Compound	Symmetry	Case	Theory	Remark	Result
NiPdSb$_4$	P4/mmm, #123	-	HSE06	-	electronic DOS in a window of about ±0.2 eV centered on the Fermi energy 0.234 states/eV per atom
Cu$_3$Zn$_4$	I4/mmm, #139	-	r²SCAN	-	lattice parameter a 2.976 Å; c lattice constant 20.09 Å; mass per unit volume 8.436 g/cm³; ⟨d$_{NN}$⟩ 2.516 Å; shortest Cu nearest-neighbour distance 2.502 Å; longest Cu–X distance (X = first-shell neighbor) 2.976 Å
Se$_6$SnTe$_2$Ti$_3$	P3m1, #156	P = 4.5 GPa	vdW-DF-cx	-	electronic DOS in a window of about ±0.4 eV centered on the Fermi energy 0.479 states/eV per atom
Co$_3$Si$_4$W	R3, #146	-	r²SCAN	-	E$_{form}$ -0.24 eV per atom
FeK$_3$O$_4$	I4/mmm, #139	-	PBEsol+SOC	-	magnetization M 0.62 μB/atom
Ag$_2$CdGeS$_2$Se$_2$	Fmm2, #42	-	PBEsol	-	V/N 23.9 A^3/atom
CsPbBr3	P4/mbm	-2% uniaxial strain along [001]	r²SCAN	doubtful: the result may have an error that comes from the set-up or the analysis	conduction-band effective mass 0.27 m₀
Al$_4$Ni$_7$Pt	Pm, #6	-	EAM (force field)	doubtful: it relaxed to a cell whose proportions differ from the given one's by over 8%	V/N 12.9 A^3/atom